tetragonal Pb9O4Br10(100) (P4/n), top layer Br, then Br and Pb, from the bulk band edges by HSE06 hybrid DFT => electron affinity 3.1 eV
Cr3PdN (P-4m2), dilute Mg solute by r2SCAN meta-GGA (remark: it replaces Cr) => dissolution enthalpy under solute-saturated conditions 0.87 eV, solute misfit volume 2.9 Å³ per solute atom
triclinic AlBa2S4(001) (P-1), top layer Ba, then S, from the bulk band edges by r2SCAN+rVV10 => valence band maximum below the vacuum level 3.9 eV
Sr2GeSe4 (Ama2), La on Sr's site, site 4a at 0 0 0 by r2SCAN+rVV10 with HSE06 band edges => number of unpaired electrons in the +1 charge state 0.00, number of unpaired electrons in the 0 charge state 1, number of unpaired electrons in the -1 charge state 0.00